tetragonal Ni12Fe3V (P4/mmm); DFT (r2SCAN); field gradient Vzz (V) 0.59 ×10²¹ V/m²; field gradient's asymmetry (V) 0.00; quadrupole coupling size (V) 0.740 MHz; highest NQR line (V) 0.159 MHz
tetragonal Pa2CoBiO8 (I-4); r²SCAN+U; field gradient Vzz (Bi) 11.2 ×10²¹ V/m²; field gradient's asymmetry (Bi) 0.00; quadrupole coupling size (Bi) 114 MHz; highest NQR line (Bi) 19.0 MHz; field gradient Vzz (Co) -17.5 ×10²¹ V/m²; field gradient's asymmetry (Co) 0.00
Ac2N2Se (C2/c); DFT (r2SCAN); field gradient Vzz (Se) -3.61 ×10²¹ V/m²; field gradient's asymmetry (Se) 0.37
V2NiRh (I4/mmm); DFT (r2SCAN); field gradient Vzz (V) 1.10 ×10²¹ V/m²; field gradient's asymmetry (V) 0.00; quadrupole coupling size (V) 1.39 MHz; highest NQR line (V) 0.297 MHz; field gradient Vzz (Ni) 0.83 ×10²¹ V/m²; field gradient's asymmetry (Ni) 0.00
orthorhombic GaZn2Zr3 (Cmmm); DFT (r2SCAN); field gradient Vzz (Zn) -2.87 ×10²¹ V/m²; field gradient's asymmetry (Zn) 0.02; quadrupole coupling size (Zn) 8.46 MHz; highest NQR line (Zn) 2.54 MHz; field gradient Vzz (Ga) -4.79 ×10²¹ V/m²; field gradient's asymmetry (Ga) 0.05
KNaNbOF5 (P4/nmm); DFT (r2SCAN); field gradient Vzz (O) -4.91 ×10²¹ V/m²; field gradient's asymmetry (O) 0.00; quadrupole coupling size (O) 3.04 MHz; highest NQR line (O) 0.911 MHz
IrIn2Sn (Cmcm); DFT (r2SCAN); field gradient Vzz (In) -5.49 ×10²¹ V/m²; field gradient's asymmetry (In) 0.33; quadrupole coupling size (In) 103 MHz; highest NQR line (In) 16.9 MHz; field gradient Vzz (Sn) 30.2 ×10²¹ V/m²; field gradient's asymmetry (Sn) 0.52
monoclinic C10H6N4O4S2 (P2_1/c); r²SCAN+rVV10; field gradient Vzz (S) -23.0 ×10²¹ V/m²; field gradient's asymmetry (S) 0.91; quadrupole coupling size (S) 38.6 MHz; highest NQR line (S) 21.8 MHz